Computed values

DFT-PBEsol predicts that Cl substituting for Cu at the (112)[1-10] symmetric tilt grain boundary in θ-CuAl2 (1.21 solute atoms per nm²) (remark: not checked against measurements; may include another fault beside the boundary; a lower structure may exist) has a segregation energy from the same sort of site in bulk CuAl2 (negative if bound) (most stable site) of -1.72 eV.